| crystal | case | theory | remark | isotropic ²⁷Al hyperfine coupling a [MHz] | axial ²⁷Al hyperfine coupling b (A∥ = a + 2b) [MHz] |
|---|---|---|---|---|---|
| alpha-Al2O3 | P dopant on an O site, charge 0, spin 1/2, about C2 symmetry, nucleus: Al with 5 O at 1.78 to 2.12 Å and 1 P at 2.12 Å, 2.12 Å from the atom with the most spin, mean of 2 alike | DD-PBE0 on HSE06 geometries | the isotropic part lacks core polarization | -23.4 | 1.11 |
| w-AlN | O dopant on a N site adjacent to an Al-site vacancy, charge +1, spin 3/2, about Cs symmetry, nucleus: Al with 4 N at 1.87 to 1.89 Å, 1.89 Å from the atom with the most spin | PBEsol on HSE06 geometries | a state with opposed spins is lower; the ground state is unsure; the isotropic part lacks core polarization | -8.28 | 0.32 |